Calculated properties

PtPdTe3S, gold substituting for platinum in a sheet, 1 of 4 replaced / r2SCAN+rVV10 / a 3.929 angstrom / thickness d from the bottommost to the topmost atom 7.973 angstrom / average nearest-neighbor distance at the 6-coordinate dopant site 2.783 angstrom / per-atom area change ΔA/A_0 0.496 %
Ti6PtNiSi8 (space group Pm, No. 6), neutral titanium monovacancy (site 2 of 6), pure-element reservoirs, 32-atom supercell / rev-vdW-DF2 (remark: doubtful: it includes the strain energy of another functional's geometry) / E_form 2.57 eV
(100) Ba4SbTe2Br surface (space group I4/mmm, No. 139), 3.4 Å slab / PBEsol / IP 3.08 eV
(11-20) Zr2TiNbN4 surface (space group P-6m2, No. 187), 7.6 Å slab / PBEsol / electronic density of states near the Fermi level (within about 0.2 eV) 0.595 states/eV per atom
SbAlO3 (space group R3m) / HSE06 / computed band gap E_g 4.29 eV
ZnAl5 (space group P2/m, No. 10) / HSE06 / electronic density of states near the Fermi level (within about 0.4 eV) 0.309 states/eV per atom
(10-10) Ti3Ni3Ge2Si surface (space group P-62m, No. 189), 21.3 Å slab / HSE12s / electronic density of states near the Fermi level (within about 0.2 eV) 0.423 states/eV per atom
In3GaTeSe3 (space group Pm, No. 6) / PET-OMat-S+D3(BJ) (machine-learned potential) / bulk modulus 27 GPa